Simulation summary

r2SCAN + SOC gives conduction electrons in barium gallium oxide BaGa2O4 [Cmc21, orthorhombic] a Seebeck coefficient S at room temperature and doping concentration 1e+18 cm⁻³ of -368 uV/K, a Seebeck coefficient S at room temperature and doping concentration 1e+19 cm⁻³ of -181 uV/K and a Seebeck coefficient S at room temperature and doping concentration 1e+20 cm⁻³ of -53 uV/K.
HSE06 + SOC gives electrons in GeTe [Pnma] a highest power factor normalised by the relaxation time at room temperature of 10 ×10¹⁰ W/(m K² s), a highest power factor normalised by the relaxation time at 600 K of 30 ×10¹⁰ W/(m K² s) and a highest power factor normalised by the relaxation time at 900 K of 57 ×10¹⁰ W/(m K² s).
HSE06 + SOC gives p-type carriers in indium sulfide In2S3 [Cmc21, orthorhombic] a Seebeck coefficient S at room temperature and doping concentration 1e+18 cm⁻³ of 674 uV/K, a Seebeck coefficient S at room temperature and doping concentration 1e+19 cm⁻³ of 476 uV/K, a Seebeck coefficient S at room temperature and doping concentration 1e+20 cm⁻³ of 282 uV/K and a Seebeck coefficient S at room temperature and doping concentration 1e+21 cm⁻³ of 111 uV/K.
r2SCAN meta-GGA predicts that the bismuth gallium oxide BiGaO3 [R3c, rhombohedral] has a mean on-site interatomic force constant (IFC) for Bi of 190 N/m, a mean on-site interatomic force constant (IFC) for Ga of 249 N/m and a mean on-site interatomic force constant (IFC) for O of 172 N/m.
r2SCAN meta-GGA predicts that Ba2C3Cs2O9 [I213, cubic] (remark: signs depend on the cell's orientation) has a frequency-doubling coefficient d14 of -0.25 pm/V.
r2SCAN meta-GGA predicts that Cl3O6Pr3U [P63/m, hexagonal] (calculated at 300 K) has a frequency at 50% cumulative lattice thermal conductivity for 100 nm grains of 55 cm^-1 and a frequency at 90% cumulative lattice thermal conductivity for 100 nm grains of 410 cm^-1.
r2SCAN meta-GGA gives CdLi2O4Si [Pnma, orthorhombic] a root-mean-square displacement of silicon atoms along a at 298 K of 0.074 Å, an rms vibrational amplitude of Si in the b direction at 298 K of 0.066 Å, a √⟨u_c²⟩ of Si at 298 K of 0.070 Å, a root-mean-square displacement of oxygen atoms along a at 298 K of 0.092 Å, an rms vibrational amplitude of O in the b direction at 298 K of 0.085 Å and a √⟨u_c²⟩ of O at 298 K of 0.089 Å.
r2SCAN meta-GGA predicts that the scandium cobalt silicide Sc3Co2Si3 [Cmcm, orthorhombic] has a root-mean-square displacement of Sc along one axis at 0 K of 0.045 Å, a root-mean-square displacement of Co along one axis at 0 K of 0.041 Å and a root-mean-square displacement of Si along one axis at 0 K of 0.047 Å.
HSE06 + SOC predicts that conduction electrons in copper molybdenum oxide Cu2MoO4 [Fd-3m, cubic] has a highest power factor normalised by the relaxation time at room temperature of 25 ×10¹⁰ W/(m K² s), a highest power factor normalised by the relaxation time at 600 K of 49 ×10¹⁰ W/(m K² s) and a highest power factor normalised by the relaxation time at 900 K of 53 ×10¹⁰ W/(m K² s).
r2SCAN meta-GGA gives the Ho-Ga compound HoGa3 [Pm-3m, cubic] an electrical resistivity at 300 K of 15.0 micro-ohm cm.
r2SCAN+rVV10 gives the tungsten molybdenum telluride W2MoTe6 [P3m1, trigonal] (remark: has imaginary modes) a minimum phonon frequency (negative if imaginary) of -8 cm^-1 and an ω_max of 293 cm^-1.
r2SCAN meta-GGA gives Mg2O6SbV [R3, rhombohedral] a c_v at 298 K of 0.579 J g⁻¹ K⁻¹.
r2SCAN meta-GGA predicts that B2BaO6Zn2 [P212121, orthorhombic] has a root-mean-square displacement of Ba along one axis at 298 K of 0.109 Å, a root-mean-square displacement of Zn along one axis at 298 K of 0.100 Å, a root-mean-square displacement of B along one axis at 298 K of 0.095 Å and a root-mean-square displacement of O along one axis at 298 K of 0.120 Å.
r2SCAN meta-GGA predicts that AsKO2 [Pbcm, orthorhombic] has a hole polaron coupling constant (Froehlich alpha) of 7.88 and a mean longitudinal optical phonon energy of 48 meV.
r2SCAN meta-GGA predicts that K2CdAu4S4 [Ibam] has an ion-clamped dielectric constant of 5.33, a lattice contribution to the permittivity ε_latt of 3.98, a n of 2.31, a Δn of 0.296, a reflectivity below the band gap of 0.156 and an α_e of 38.8 Å³ per formula unit.
r2SCAN + SOC predicts that p-type carriers in ordered CuIn0.5Ga0.5Te2 [I-42m, tetragonal] (remark: The undoped crystal's own electrons and holes change the coefficient by 10 μV/K or more up to 10¹⁸ per cm³ at 300 K, up to 10¹⁹ at 600 K and up to 10²⁰ at 900 K, and the second set's often at heavier doping and lower temperature too. Those values, of which some even have their sign reversed, hang on the gap, and on giving electrons and holes the same relaxation time. r2SCAN usually makes a gap too narrow. HSE06 gives these bands a gap of 0.62 eV) has a highest power factor normalised by the relaxation time at room temperature of 4.8 ×10¹⁰ W/(m K² s), a highest power factor normalised by the relaxation time at 600 K of 18 ×10¹⁰ W/(m K² s) and a highest power factor normalised by the relaxation time at 900 K of 39 ×10¹⁰ W/(m K² s).